Calculated properties

r2SCAN predicts that an added Na atom in a-SrTiO3 (for q = +1, averaged over cells with only the lowest-energy site of each counted) (remark: this method missed its lab check; a learned potential made the glass) has a shortest Na–X distance (X = any atom) of 2.29 angstrom.
r2SCAN gives Na interstitial in hydrogenated amorphous silicon nitride (a-SiN:H, 20 at.% H) (for q = +1, averaged over cells with only the lowest-energy site of each counted) (remark: this method missed its lab check; the glass is a bond-switching model; the guest binds to a flaw of the glass in some cells) a shortest Na–X distance (X = any atom) of 2.38 angstrom.
r2SCAN gives an isolated Na atom dissolved in a-SiOₓ of composition x = 1.75 (for q = +1, averaged over cells with only the lowest-energy site of each counted) (remark: this method missed its lab check; the glass is a bond-switching model) a shortest Na–X distance (X = any atom) of 2.35 angstrom.
r2SCAN gives an extra Na atom in amorphous Y2Si2O7 (charge +1, mean over cells' lowest sites) (remark: this method missed its lab check; a learned potential made the glass) a shortest Na–X distance (X = any atom) of 2.28 angstrom.